Computed values

## InGaAlP3 in Imm2, biaxially strained by -1.5% in the (001) plane
GFN1-xTB (tight binding) results
energy relative to the unstrained cell: 3.151 meV/atom
mean in-plane stress, positive in tension: -1.481 GPa

## fcc nickel, biaxially strained by -0.5% in the (111) plane
MEAM (force field) results
energy relative to the unstrained cell: 0.720 meV/atom
mean in-plane stress, positive in tension: -2.132 GPa

## Hf2ZrTiO8 in C222, +1% biaxial strain in the (001) plane
r2SCAN meta-GGA results
volume: 13.5 Å³/atom

## LaNbC2 in P4/mmm
DFT (PBE) results
density of states within about 0.2 eV of the Fermi level: 0.226 states/eV per atom
mean Fermi velocity: 4.447 10⁵ m/s

## HfNbCSi in R3m
SevenNet-l3i5 (machine-learned potential) results
elastic constant C44: 95.28 GPa
Poisson's ratio (Hill average): 0.294
longitudinal speed of sound in a polycrystal: 5.664 km/s
transverse speed of sound in a polycrystal: 3.058 km/s
elastic Debye temperature: 413.2 K

## Ba2ZrSnO6 in P4/mmm
r2SCAN meta-GGA results
lattice constant a: 4.182 Å
lattice constant c: 8.301 Å
density: 6.640 g/cm³
mean distance to the nearest neighbour: 2.245 Å
shortest distance from Ba to its first shell of neighbours: 2.925 Å
longest distance from Ba to its first shell of neighbours: 2.967 Å

## Sc2InAlGaN5 in Cm
r²SCAN+rVV10 results
hole mass (harmonic mean over directions): 0.532 m_e

## Ta7Mn6C8 in P6/m
DFT (PBE) results
volume: 11.3 Å³/atom

## In6P2NAs3 in P31m
MACE-MPA-0 (machine-learned potential) results
volume: 25.7 Å³/atom

## Ag3Al5 in Amm2, +2.25% [001] uniaxial strain, lateral dimensions fixed
DFT (PBEsol) results
mean distance to the nearest neighbour: 2.800 Å
shortest distance from Al to its first shell of neighbours: 2.782 Å
longest distance from Al to its first shell of neighbours: 2.914 Å

## NiAuIn in P63/mmc
DFT (PBE) results
lattice constant a: 4.607 Å
lattice constant c: 5.643 Å
density: 11.86 g/cm³
mean distance to the nearest neighbour: 2.714 Å

## rhombohedral chromium sesquiselenide, biaxially strained by -1.2% in the (0001) plane
DFT (PBE) results
net moment: 1.20 μB/atom